Q: What does PBEsol give for tetragonal WSi$_{2}$ (remark: not checked against measurements)?
A: The ρ₀λ product along a (constant mean free path approximation) is 51.6 ×10⁻¹⁶ Ω m², the c-axis ρ₀λ figure of merit in the constant-mean-free-path approximation is 39.0 ×10⁻¹⁶ Ω m² and the direction-averaged ρ₀λ product (constant mean free path approximation) is 46.5 ×10⁻¹⁶ Ω m².

Q: What does LAK give for Ca2Ir2Si (C2/c) (r2SCAN structure, axes b < c < a)?
A: The ratio λ/⟨σ⟩ of mean free path to direction-averaged conductivity (constant λ) is 40.3 ×10⁻¹⁶ Ω m².

Q: What does LAK give for Li$_{4}$Ba$_{3}$Sb$_{4}$ (Immm) (structure optimized with r2SCAN, axes chosen so that c > b > a) (remark: without dispersion, so weakly bound layers or chains may lie too far apart; its Fermi surface is small, so slight doping could change this greatly; it has a gap, or nearly one, in some functional, so may be no metal)?
A: The ρ₀λ product along a (constant mean free path approximation) is 1140 ×10⁻¹⁶ Ω m², the ρλ along the b axis at constant λ is 568 ×10⁻¹⁶ Ω m², the c-axis ρ₀λ figure of merit in the constant-mean-free-path approximation is 12900 ×10⁻¹⁶ Ω m² and the ratio λ/⟨σ⟩ of mean free path to direction-averaged conductivity (constant λ) is 1100 ×10⁻¹⁶ Ω m².

Q: What does HSE06 give for pyrite-type CuTe$_{2}$ (relaxed using the r2SCAN functional)?
A: The resistivity–mean free path product, constant-λ approximation is 19.4 ×10⁻¹⁶ Ω m².

Q: What does TASK give for NiAs-type CuSn (remark: not checked against measurements)?
A: The ρ₀λ product along a (constant mean free path approximation) is 8.79 ×10⁻¹⁶ Ω m², the c-axis ρ₀λ figure of merit in the constant-mean-free-path approximation is 10.2 ×10⁻¹⁶ Ω m² and the direction-averaged ρ₀λ product (constant mean free path approximation) is 9.22 ×10⁻¹⁶ Ω m².

Task: estimate the r²SCAN result for ZrNiBi (F-43m) (relaxed using the r2SCAN functional).
Answer: resistivity–mean free path product, constant-λ approximation 12.9 ×10⁻¹⁶ Ω m²

Q: What does PBEsol give for SrAuCd (Pnma) (r2SCAN structure, axes b < a < c)?
A: The ρ₀λ product along a (constant mean free path approximation) is 21.0 ×10⁻¹⁶ Ω m², the ρλ along the b axis at constant λ is 14.5 ×10⁻¹⁶ Ω m², the c-axis ρ₀λ figure of merit in the constant-mean-free-path approximation is 21.0 ×10⁻¹⁶ Ω m² and the ratio λ/⟨σ⟩ of mean free path to direction-averaged conductivity (constant λ) is 18.2 ×10⁻¹⁶ Ω m².

Q: What does r²SCAN give for Sr2Cu2O5 (Pbam) (r2SCAN structure, axes c < a < b) (remark: it has a gap, or nearly one, in some functional, so may be no metal)?
A: The ρ₀λ product along a (constant mean free path approximation) is 77.6 ×10⁻¹⁶ Ω m², the ρλ along the b axis at constant λ is 123 ×10⁻¹⁶ Ω m², the c-axis ρ₀λ figure of merit in the constant-mean-free-path approximation is 29.7 ×10⁻¹⁶ Ω m² and the ratio λ/⟨σ⟩ of mean free path to direction-averaged conductivity (constant λ) is 54.8 ×10⁻¹⁶ Ω m².

Q: What does r²SCAN give for Li$_{5}$Ni$_{3}$N$_{3}$ (P-62m) (remark: not checked against measurements)?
A: The ρ₀λ product along a (constant mean free path approximation) is 208 ×10⁻¹⁶ Ω m², the c-axis ρ₀λ figure of merit in the constant-mean-free-path approximation is 3.97 ×10⁻¹⁶ Ω m² and the direction-averaged ρ₀λ product (constant mean free path approximation) is 11.5 ×10⁻¹⁶ Ω m².

Q: What does r²SCAN+SOC give for La$_{3}$Pt$_{4}$Zn$_{4}$ (Immm) (structure optimized with r2SCAN, axes chosen so that c > b > a)?
A: The ρ₀λ product along a (constant mean free path approximation) is 14.4 ×10⁻¹⁶ Ω m², the ρλ along the b axis at constant λ is 23.2 ×10⁻¹⁶ Ω m², the c-axis ρ₀λ figure of merit in the constant-mean-free-path approximation is 34.0 ×10⁻¹⁶ Ω m² and the ratio λ/⟨σ⟩ of mean free path to direction-averaged conductivity (constant λ) is 21.1 ×10⁻¹⁶ Ω m².

Q: What does HSE06 give for antifluorite Rh$_{2}$P (remark: not checked against measurements)?
A: The resistivity–mean free path product, constant-λ approximation is 9.67 ×10⁻¹⁶ Ω m².

Task: estimate the r²SCAN+SOC result for filled skutterudite BaRu$_{4}$Sb$_{12}$ (relaxed using the r2SCAN functional).
Answer: resistivity–mean free path product, constant-λ approximation 63.0 ×10⁻¹⁶ Ω m²